First-principles data

[r2SCAN] Ni2Pd3 in C2/c: magnetisation = 0.47 T, spin polarisation at Fermi level = -74 %
[r²SCAN+U] Ti2(SO4)3 in P-1: magnetisation = 0.10 T
[r2SCAN] Sc2ZrOs3Si3 in Amm2: magnetisation = 0.003 T, spin polarisation at Fermi level = 12 %
[r2SCAN] CrTi2Se4 in C2/m: magnetisation = 0.49 T, spin polarisation at Fermi level = 88 %
[r²SCAN+rVV10] NaTl2U3Se8 in R3m: magnetisation = 0.13 T, spin polarisation at Fermi level = 100 %
[r2SCAN] Nb12InSn3 in Pmmm: magnetisation = 0.089 T, spin polarisation at Fermi level = -6 %
[r2SCAN] FeNi in P-6m2: magnetisation = 1.79 T, spin polarisation at Fermi level = -58 %; vs expt.: FeNi (Fm-3m): saturation magnetisation 1.596 T (298 K)
[r2SCAN] V6WFe in Amm2: magnetisation = 0.12 T, spin polarisation at Fermi level = -31 %
[r²SCAN+U] Na2LiVF6 in P2_1/c: magnetisation = 0.21 T
[r2SCAN] VMn5Ru6 in Cmmm: magnetisation = 1.21 T, spin polarisation at Fermi level = 69 %
[r2SCAN] Sc5Ni2Bi in I4/mcm: magnetisation = 0.079 T, spin polarisation at Fermi level = 27 %
[r²SCAN+rVV10] C4H8CuN2O4 in P21/c: magnetisation = 0.038 T